Computed values

amorphous In-Zn oxide (In:Zn = 1:2), Zn atom (bonded to 4 O; 3.88 Å from the defect) at an O vacancy (charge 0; the missing O was bonded to 4 Zn; nearest metals Zn at 1.4 Å, Zn at 1.6 Å, Zn at 1.7 Å, Zn at 2.3 Å and Zn at 3.1 Å)
functional: r2SCAN
remark: not checked against measurements; a learned potential made the glass; with the core hole its sign may differ
initial-state Zn 1s core-level binding energy shift relative to the Zn average in the defect-free film: 0.22 eV
defect-induced initial-state shift in the Zn 1s binding energy of the same atom: -0.01 eV

[Ca(C2H4NO2)(OH)(H2O)5] in aqueous solution, capped trigonal prismatic, singlet, ligand bound by 1 carboxyl O; ligand, in any protonation state: glycinate
functional: ωB97M-V/SMD//B3LYP-D4 with no outer waters
Ca–O(carboxyl) Wiberg bond index: 0.06
WBO(Ca–OH): 0.08
lowest Ca–H2O bond order (Wiberg): 0.04
largest Ca–O(water) Wiberg bond index: 0.06

pristine C54 TiSi2(001), Br atom (bonded to Ti of the surface; one of 2 alike) of reacted Br2 (split into 2 × Br (on Ti)), areal coverage of 0.64 per square nanometer
functional: r²SCAN on r²SCAN+rVV10 geometries
remark: the thin slab distorts; the surface is metastable, as it has a lower form; other products may be lower
Bader effective charge of bromine in the ground state: -0.59 e
Bader charge of Br with the core hole (hole charge included): 0.01 e
Bader electrons gained by the adsorbate upon core-hole creation (overestimates the charge transfer): 0.44

bare amorphous InGaZnO4, one impact of a neutral 15 eV Ar atom, incident along the normal, aimed at a point 0.1 Å from the highest In atom, on a line that passes 1.69 Å from O at the top and 0.10 Å from In 1.2 Å below the top, slab at 0 K, depths below the host's highest atom, negative above it
functional: r²SCAN molecular dynamics
remark: one trajectory, not a mean; a learned potential made the glass
projectile KE after 1.3 fs: 15.03 eV
projectile KE after 8.9 fs: 14.97 eV
projectile KE after 16.6 fs: 14.40 eV
projectile KE after 24.6 fs: 11.58 eV
projectile KE after 34.4 fs: 1.88 eV
projectile KE after 38.1 fs: 1.53 eV

layered hexagonal (held flat) Al0.75Sc0.25N with Ca on 2.08% of the cation sites and O on 2.08% of the anion sites, stress-free, one quasi-random Al35Sc12CaN47O cell
functional: r²SCAN+rVV10
effective coordination number of N: 4.6
average bond distance of N to its bonded neighbors: 1.999 angstrom
effective coordination number of O: 3.7
average bond distance of O to its bonded neighbors: 2.017 angstrom

bare Pd(111) surface, Cl atom (in Cl3Si; bonded to Si, and to Pd of the surface) of reacted Si2Cl6 (split into Cl3Si (on Pd), 2 × Cl (on Pd) and ClSi (on Pd)), areal coverage of 0.95 per square nanometer
functional: r²SCAN ΔSCF on r²SCAN+rVV10 geometries
remark: not checked against measurements; other products may be lower
Cl 2p3/2 binding energy shift relative to Cl bonded to Si in gas-phase Si2Cl6 (work function of the adsorbate-free surface added): -2.99 eV
Cl 2p3/2 BE shift, initial-state part (adsorbate-free surface WF added, reference: Cl bonded to Si in gas-phase Si2Cl6): -0.19 eV
electronic relaxation part of the work-function-corrected chlorine 2p3/2 XPS shift vs. Cl attached to Si in Si2Cl6 vapour (Φ of the adsorbate-free surface added): -2.80 eV

H3PO4-promoted aqueous hydrolysis of the Si-Si bond of Si(SiH3)2F-SiH3 (Si cluster model), extra explicit waters: 3, etchant: 1 M, mechanism: associative
functional: ωB97M-V/SMD//B3LYP-D4
remark: this method missed its lab check
Gibbs energy of activation at 25 °C taken as the largest increase from the reactants or any preceding minimum: 112.3 kJ mol⁻¹
log₁₀(k_TST/s⁻¹) per bond (25 °C, [etchant] = 1 M): -6.9
log_10 of the per-bond second-order Eyring rate constant (M⁻¹ s⁻¹) at 25 °C in the dilute limit: -6.9

the aqueous cleavage of the Ge-H bond of GeH2(GeH3)-H (a cluster model of germanium) by NH2O⁻, 3 further explicit waters, etchant at 1 mol/L, associative path
functional: PBE0-D3(BJ)/SMD//B3LYP-D4
remark: this method missed its lab check; the change with temperature is unreliable; ωB97M-V's barriers for Ge and SiGe are far above those from measured etch rates
log₁₀(k_TST/s⁻¹) per bond (80 °C, [etchant] = 1 M): -6.7

initially bare GaAs(110), then modified (added Cl: 5.9 per nm²), recoil ejection of GaCl from the surface, kick along the outward normal to the group GaCl as a whole, which has 2 Ga-As and 1 Ga-Cl bonds to the surface and whose Ga lies 1.95 Å below the highest atom, 1.35 nm² cell at 0 K
functional: r²SCAN+rVV10 on r²SCAN geometries
remark: not checked against measurements
single-point removal energy of neutral GaCl with no geometry optimization: 3.48 eV

a shorted capacitor of wurtzite Al0.67Sc0.33N (0001) between Mo(110) electrodes, 8 cation planes thick, ordered alloy with zigzag chains of the rarer cation, bcc Mo strained to fit the film, abrupt single-domain model, with 1/3 H added for each outermost cation at its top interface, polarized away from the top interface, at the interface that the polarization points away from
functional: r²SCAN+rVV10
remark: not checked against measurements
H(film)–Mo(electrode) contacts per unit interface area: 10.9 per nm²
shortest H(film)–Mo(electrode) distance: 1.82 angstrom
mean contact distance between the film's hydrogen and the electrode's molybdenum atoms: 1.87 angstrom
N(film)–Mo(electrode) contacts per unit interface area: 18.1 per nm²
shortest N(film)–Mo(electrode) distance: 2.08 angstrom
mean contact distance between the film's nitrogen and the electrode's molybdenum atoms: 2.37 angstrom

sublimation 1/2 Zn2(C7H21N2SSi2)2(Me)2(s) → ZnC8H24N2SSi2(g) (C7H21N2SSi2 has SMILES C[S+]([N-][Si](C)(C)C)[N-][Si](C)(C)C), crystal of discrete molecules packed in P21/c, 4 f.u. in the primitive cell
functional: rev-vdW-DF2
remark: this method missed its lab check on differences between like compounds; this functional's sublimation energies depend on the pseudopotentials
static sublimation energy without vibrational contributions: 115.5 kJ mol⁻¹
heat of sublimation at 298 K (approximated as static energy − 2RT): 110.5 kJ mol⁻¹

amorphous oxide of In and Ga in the atomic ratio 1:1, Ga atom (bonded to 4 O; 3.35 Å from the defect) at interstitial H (charge -1; as H on metal; nearest metals Ga at 1.5 Å, Ga at 1.7 Å, Ga at 2.9 Å, In at 3.0 Å and In at 3.3 Å)
functional: r2SCAN
remark: not checked against measurements; a learned potential made the glass; usually not the lowest form at this charge; without the cell's charged background, about 0.2 eV higher per unit of positive charge; with the core hole its sign may differ
initial-state Ga 1s core-level binding energy shift relative to the Ga average in the defect-free film: -0.02 eV
defect-induced initial-state shift in the Ga 1s binding energy of the same atom: -0.11 eV

a parallel bilayer of GaSe in AbbA AbbA stacking, under a vertical pressure of 4 GPa, sites lettered from the bottom, anions in capitals
functional: optB86b-vdW
remark: not checked against measurements; sensitive to the choice of valence shells
energy/enthalpy difference from AbbA BccB stacking: 266.54 meV per unit cell
vdW gap d_vdW (atomic plane to atomic plane): 3.393 angstrom

ordered AlSb0.5As0.5 (space group No. 115), Cl_Sb center, atomically ordered alloy
functional: DD-RSH-CAM
remark: a further charge may be stable
maximum stable charge state, q_max: 2 e
minimum stable charge q_min: 0.00 e

In-Ga-Zn oxide (amorphous, 5:1:6 metal atomic ratio), O atom (neighbours Zn at 1.83 Å (which has 3 O), Zn at 1.89 Å (4 O), Zn at 2.00 Å (4 O); 2.74 Å from the defect) at an O vacancy (charge +1; the missing O was bonded to 2 In and 2 Zn; nearest metals Zn at 2.1 Å, In at 2.1 Å, Zn at 2.2 Å, In at 2.3 Å and Ga at 3.7 Å)
functional: LAK on r²SCAN geometries
remark: a learned potential made the glass; the structure isn't a minimum in HSE06; it may ionize in a larger cell; this form is never the stable one in HSE06
s-like net spin within the atom's PAW radius: 0.006 electrons
p-orbital spin population in the atom's PAW sphere: 0.037 electrons

hexagonal GaN, In_Ga-Fe_Ga, charge 0, spin 5/2, about Cs symmetry, nucleus: N with 2 Ga at 1.93 Å, 1 Fe at 1.95 Å and 1 In at 2.10 Å, 1.95 Å from the atom with the most spin
functional: HSE06
p-orbital spin population in the atom's PAW sphere: 0.106 electrons

4H-SiC (space group P63mc), Sc on Si's site next to interstitial O, 4H polytype, charge -1, on the Si site with 4 C at 1.88 to 1.89 Å and the C site with 4 Si at 1.89 Å, atom: C with 1 O at 1.41 Å, 2 Si at 1.79 Å and 1 Sc at 2.16 Å, 1.4 Å from the defect
functional: HSE06 ΔSCF on r²SCAN geometries
remark: such values missed their lab check
carbon 1s core-electron binding energy minus its value at the same site in the defect-free lattice: -0.24 eV
C 1s core-level shift with respect to the site-averaged pristine bulk value: -0.21 eV

the aqueous cleavage of the Ga-N bond of Ga(OH)F(H2O)-NHGa(OH)2(H2O) (a cluster model of GaN) by HF with H3O⁺, 3 further explicit waters, etchant at 1 mol/L, its parts already together, a path on which the metal first binds the new group
functional: LC-ωPBE-D3(BJ)/SMD//B3LYP-D4
remark: this method missed its lab check; the metal has fewer neighbors than in many solids, so may react far more easily than its film; the metal may hold too few waters; ωB97M-V's barriers on metals are below measured ones; forms with a further bridge, which can be much lower, were left out
Gibbs energy of activation at 25 °C taken as the largest increase from the reactants or any preceding minimum: 79.4 kJ mol⁻¹
log10 of the per-bond transition state theory rate in s⁻¹ at 25 °C with 1 M preformed etchant complex: -1.1

In-Ga-Zn oxide (amorphous, 4:1:1 metal atomic ratio), Zn atom (bonded to 4 O; 3.85 Å from the defect) at interstitial H (charge -1; as H on metal; nearest metals In at 1.8 Å, Zn at 2.0 Å, In at 2.6 Å, Ga at 3.0 Å and Ga at 3.2 Å)
functional: r2SCAN
remark: not checked against measurements; a learned potential made the glass; usually not the lowest form at this charge; without the cell's charged background, about 0.2 eV higher per unit of positive charge; with the core hole its sign may differ
initial-state Zn 1s core-level binding energy shift relative to the Zn average in the defect-free film: 0.30 eV
defect-induced initial-state shift in the Zn 1s binding energy of the same atom: -0.04 eV

the reaction CH3CH(CH3)O* → CH3CHCH3* + O* on Si/Ti-terminated Ti5Si3(0001)
functional: RPBE//rev-vdW-DF2
remark: the program warned about an electronic state
forward activation barrier from the adsorbed reactant: 0.61 eV

In-Ga-Zn oxide (amorphous, 2:1:2 metal atomic ratio), Ga atom (bonded to 4 O; to 5 O without the defect; 3.35 Å from the defect) at an O vacancy with one H 3.2 Å away (charge -1; as H on metal; the missing O was bonded to 1 In, 1 Ga and 2 Zn; the metals nearest to the vacant site are Ga at 1.5 Å, In at 1.9 Å, Zn at 2.2 Å, In at 3.0 Å and In at 3.6 Å)
functional: HSE06 on r²SCAN geometries
remark: such values missed their lab check; a learned potential made the glass; metals trap two of the electrons, and in HSE06 such forms are almost never as stable as charge +1
nuclear quadrupole coupling constant C_Q of ⁷¹Ga: -21.1 MHz

dissociation of adsorbed N(CH3)2 into CH3NCH2* and H* on Al-terminated ZrAl3(110) (D0₂₃ structure)
functional: RPBE//rev-vdW-DF2
forward activation barrier from the adsorbed reactant: 1.46 eV

the gas-phase protolysis Ti(OH)3Br + H2O → Ti(OH)4 + HBr
functional: transition-state theory with Eckart tunneling on ωB97M-V//ωB97X-D3(BJ)
remark: this method missed its lab check on rates
log10 of the bimolecular rate constant in cm³/(molecule·s) at 100 °C (high-pressure limit): -16.4
log10 of the bimolecular rate constant in cm³/(molecule·s) at 200 °C (high-pressure limit): -15.9
log10 of the bimolecular rate constant in cm³/(molecule·s) at 300 °C (high-pressure limit): -15.5
log10 of the bimolecular rate constant in cm³/(molecule·s) at 400 °C (high-pressure limit): -15.2

alpha-Al2O3 (space group No. 167), Co_i center, +1 charge state with 2 unpaired e⁻
functional: r2SCAN
smallest eigenvalue of the on-site force-constant matrix of Co: 16.6 eV/Å²
middle eigenvalue of the on-site force-constant matrix of Co: 16.6 eV/Å²
on-site spring constant k_max of cobalt in the direction of greatest stiffness: 25.4 eV/Å²

In-Ga-Zn oxide (amorphous, 3:2:1 metal atomic ratio), non-defective
functional: r²SCAN ΔSCF
remark: such values missed their lab check; a learned potential made the glass
maximum over 8 quenched samples of the change in the average O 1s minus In 3d binding-energy separation relative to crystalline In2O3: 0.18 eV
1σ variation of the shift in mean ΔBE(O 1s − In 3d) across 8 quenched models: 0.06 eV
shift in mean EB(O 1s) − EB(Zn 2p) with respect to crystalline ZnO, mean over 8 quenched samples: -0.34 eV
change in the mean O 1s − Zn 2p binding-energy difference relative to crystalline ZnO, lowest of 8 quenched samples: -0.42 eV
maximum over 8 quenched samples of the change in the average O 1s minus Zn 2p binding-energy separation relative to crystalline ZnO: -0.25 eV
1σ variation of the shift in mean ΔBE(O 1s − Zn 2p) across 8 quenched models: 0.06 eV

monoclinic ZrO2 (space group No. 14), Ta_Zr-Al_Zr, defect charge of 0
functional: r2SCAN
Bader charge of one O atom 1.0 Å from the defect center: -1.35 e
Bader charge of one O atom 1.7 Å from the defect center: -1.25 e
Bader charge of one O atom 2.4 Å from the defect center: -1.43 e
Bader charge of one O atom 2.5 Å from the defect center: -1.25 e
Bader charge of one O atom 2.7 Å from the defect center: -1.43 e
Bader charge of one O atom 2.9 Å from the defect center: -1.34 e

Cu substituting for Si at the coincidence interface of Si-terminated CoSi2(111) with Ti(0001), one solute atom per 0.86 nm², matched at 7:12 surface cells, rotated by 10.9°, Ti strained by -2.2% and -2.2%
functional: RPBE
remark: the same calculation in r2SCAN missed its lab check; an idealized interface, with no sites tried inside the Ti; the partner has distorted; the interface was relaxed in a higher electronic state; the conductor would break within itself first
solute-induced change in the work of separation per solute atom in the Rice-Wang model, solute on the Ti side after fracture (negative = embrittling): -0.08 eV

Pb2ZrTiO6 (space group R3m), Cu on Ti's site, with the pure elements as reservoirs
functional: HSE06
remark: a hybrid suits this metal reservoir poorly; not checked against measurements
defect formation energy with EF halfway between the VBM and CBM: 7.77 eV
favored charge state for the Fermi level at the gap center: -2 e
formation energy E_f of the defect with charge +1 for a Fermi level at the top of the valence band: 10.29 eV
formation energy E_f of the defect with charge -1 for a Fermi level at the top of the valence band: 10.87 eV
formation energy E_f of the defect with charge -2 for a Fermi level at the top of the valence band: 11.69 eV
formation energy E_f of the defect with charge -3 for a Fermi level at the top of the valence band: 14.30 eV

Ga-site vacancy close to the Al2SiO5/GaN(0001) interface, interface 1 between Ga-polar GaN (0001) and Al2SiO5, 6.1 Å into the GaN, site with 4 N bonds, εF at VBM of GaN, α-Ga reference
functional: HISS
remark: one site in one model; a hybrid's energy for a metal is a doubtful reference; not checked against measurements
ΔHf (q = 0): 7.94 eV
ΔHf (q = -1): 9.68 eV
ΔHf (q = -2): 11.91 eV
ΔHf (q = -3): 14.53 eV

dried amorphous SiO2, with strained, exposed Si and 1.4 free OH per nm², surface Si atom (bonded to 4 O, and to N of the adsorbate; 1.4 Å below the adsorbate-free surface's top heavy atom) beside intact adsorbed ZrCp(NMe2)3, coverage 0.69 per nm²
functional: r²SCAN on r²SCAN+rVV10 geometries
remark: one small patch, and a learned potential made the glass; the surface is metastable, as it has a lower form; partly dissociated, with a bond stretched by over 18%; at best metastable, as a reacted form is lower
Bader effective charge of silicon in the ground state: 3.20 e
Bader charge of Si with the core hole (hole charge included): 3.23 e

amorphous GeSe2, reaction Se-Se + H2S → Se-SH + H-Se of one molecule with one Se-Se bond, at one 2.35 Å bond picked as typical, with the attacked Se bonded to 1 Se and 1 Ge, and the leaving Se to 1 Se and 1 Ge at an angle of 94° to the bond, with the molecule beside it, before it reacts
functional: r²SCAN+rVV10
remark: a learned potential made the glass
d(Se_attacked–Se_leaving): 2.35 angstrom
interatomic distance from the attacked Se center to the S of the reacting molecule: 3.62 angstrom
distance between the S of the molecule and the transferred H: 1.35 angstrom
Se(leaving)–H(transferred) distance: 3.64 angstrom

adsorbed SiH3CH3 on Si-terminated TaSi2(10-12) carrying 9.2 pre-adsorbed Cl per nm², 1.53 nm² of surface per periodic cell
functional: r²SCAN+rVV10//rev-vdW-DF2
remark: the same calculation in rev-vdW-DF2 missed its lab check on clean surfaces; the surface itself rearranges; the layer has a lower arrangement that the search missed; may include a further rebuilding of the surface; the layer is metastable
E_ads (negative if bound): -0.25 eV